Ir(111)-(2×2) with 0.25 ML of O in fcc sites, Se atom (bonded to 2 H, and to Ir of the surface) of intact adsorbed H2Se, at a coverage of 0.98/nm² / PBEsol ΔSCF on r2SCAN+rVV10 geometries (remark: not checked against measurements) / Se 3d5/2 binding energy shift relative to Se bonded to 2 H in gas-phase H₂Se, with the work function of the adsorbate-free surface added: -0.71 eV